| crystal | symmetry | theory | result |
|---|---|---|---|
| RuSbPo | P21/c | r2SCAN meta-GGA | 6p orbital population per Po atom (occupied states) 3.9; barycentre of the filled part of the Po 6p band referenced to the valence band edge Ev -3.62 eV |
| CaAgZn2Ga2 | P-3m1 | r2SCAN meta-GGA | 4p orbital population per Ga atom (occupied states) 3.1; gallium 4p band centre (filled states only, Fermi level at zero) -2.72 eV |
| MgHf4In5 | P4/mmm | r2SCAN meta-GGA | 5d orbital population per Hf atom (occupied states) 3.1; hafnium 5d band centre (filled states only, Fermi level at zero) -1.80 eV; 5s orbital population per In atom (occupied states) 1.1; indium 5s band centre (filled states only, Fermi level at zero) -6.20 eV; 5p orbital population per In atom (occupied states) 2.4; indium 5p band centre (filled states only, Fermi level at zero) -3.15 eV |
| ordered Cs1.5Na0.5UTe3 | C2/m | r2SCAN+rVV10 | 5p orbital population per Cs atom (occupied states) 6.0; cesium 5p band centre (filled states only, Fermi level at zero) -9.18 eV; 6d orbital population per U atom (occupied states) 2.4; 5f orbital population per U atom (occupied states) 2.9; uranium 5f band centre (filled states only, Fermi level at zero) -0.81 eV; 5s orbital population per Te atom (occupied states) 1.7 |
| TiPd6Hg | P4/mmm | r2SCAN meta-GGA | 3d orbital population per Ti atom (occupied states) 2.6; titanium 3d band centre (filled states only, Fermi level at zero) -2.48 eV; 4d orbital population per Pd atom (occupied states) 9.4; palladium 4d band centre (filled states only, Fermi level at zero) -2.64 eV; 5d orbital population per Hg atom (occupied states) 9.9; mercury 5d band centre (filled states only, Fermi level at zero) -7.36 eV |
| CaBiVO5 | P21/c | r2SCAN meta-GGA | 6s orbital population per Bi atom (occupied states) 1.7; barycentre of the filled part of the Bi 6s band referenced to the valence band edge Ev -7.67 eV; 6p orbital population per Bi atom (occupied states) 1.3; barycentre of the filled part of the Bi 6p band referenced to the valence band edge Ev -3.04 eV; 3d orbital population per V atom (occupied states) 2.9; barycentre of the filled part of the V 3d band referenced to the valence band edge Ev -3.15 eV |
| Cs4RbH5 | R-3m | r2SCAN+rVV10 | 5p orbital population per Cs atom (occupied states) 6.0; barycentre of the filled part of the Cs 5p band referenced to the valence band edge Ev -8.44 eV; 4p orbital population per Rb atom (occupied states) 6.0; barycentre of the filled part of the Rb 4p band referenced to the valence band edge Ev -10.75 eV; 1s orbital population per H atom (occupied states) 1.6; barycentre of the filled part of the H 1s band referenced to the valence band edge Ev -0.68 eV |
| LaRhAu | Pmma | r2SCAN meta-GGA | 5d orbital population per La atom (occupied states) 2.0; lanthanum 5d band centre (filled states only, Fermi level at zero) -2.69 eV; 4f orbital population per La atom (occupied states) 0.2; lanthanum 4f band centre (filled states only, Fermi level at zero) -2.18 eV; 4d orbital population per Rh atom (occupied states) 8.3; rhodium 4d band centre (filled states only, Fermi level at zero) -2.49 eV |
| Sr3Te2S | P-3m1 | r2SCAN+rVV10 | 5s orbital population per Te atom (occupied states) 1.8; barycentre of the filled part of the Te 5s band referenced to the valence band edge Ev -9.75 eV; 5p orbital population per Te atom (occupied states) 5.4; barycentre of the filled part of the Te 5p band referenced to the valence band edge Ev -1.31 eV; 3p orbital population per S atom (occupied states) 5.4; barycentre of the filled part of the S 3p band referenced to the valence band edge Ev -2.04 eV |
| BaRh2O4 | Pmmn | r2SCAN meta-GGA | 5p orbital population per Ba atom (occupied states) 5.8; barycentre of the filled part of the Ba 5p band referenced to the valence band edge Ev -12.54 eV; 4d orbital population per Rh atom (occupied states) 7.3; barycentre of the filled part of the Rh 4d band referenced to the valence band edge Ev -2.35 eV; 2p orbital population per O atom (occupied states) 4.9; barycentre of the filled part of the O 2p band referenced to the valence band edge Ev -4.32 eV |
| Ce3Rh2Si2 | Pbcm | r2SCAN meta-GGA | 3p orbital population per Si atom (occupied states) 2.8; silicon 3p band centre (filled states only, Fermi level at zero) -2.56 eV |
| Y5NiZn4 | P4/mmm | r2SCAN meta-GGA | 4d orbital population per Y atom (occupied states) 2.5; yttrium 4d band centre (filled states only, Fermi level at zero) -1.80 eV; 3d orbital population per Ni atom (occupied states) 8.9; nickel 3d band centre (filled states only, Fermi level at zero) -1.74 eV; 3d orbital population per Zn atom (occupied states) 9.9; zinc 3d band centre (filled states only, Fermi level at zero) -7.23 eV |